First-principles data

[DFT (r2SCAN)] tetragonal Gd4SiS3 (I4/mmm): volume = 22.9 Å³ per atom
[DFT (r2SCAN)] monoclinic Co2Ge3 (C2/c): bulk elastic modulus = 131 GPa
[DFT (r2SCAN)] tetragonal GaPt5Zr (P4/mmm): bulk elastic modulus = 212 GPa
[G0W0 with spin-orbit coupling] ZnInAsTe (Pmn21): calculated bandgap energy = 1.15 eV
[hybrid DFT (HSE06)] ThSnN (P4/nmm): enthalpy of formation = -1.29 eV/atom
[r2SCAN+rVV10] orthorhombic SnHgCu2Te2S2 (Fmm2), (113) surface: surface energy per unit area = 0.43 J m⁻²
[DFT (r2SCAN)] DyRe2 (P63/mmc), (0001) surface (remark: on (0001), nearest to Re): r2SCAN energy of CH4 fragments coadsorbed on neighboring sites = -0.96 eV
[r2SCAN+rVV10] BiInO3 (Pna21): enthalpy of formation = -1.61 eV/atom
[DFT (r2SCAN)] cubic AlCuScLi (F-43m), (111) surface: surface energy per unit area = 1.41 J m⁻²
[DFT (r2SCAN)] cubic Au16ScY15 (Fm-3m), (111) surface: surface energy per unit area = 1.16 J m⁻²
[r2SCAN+rVV10] Bi4InTe7 (P-3m1): volume = 34.0 Å³ per atom
[r2SCAN+rVV10] BeSiSb2 (P-4m2): volume = 24.3 Å³ per atom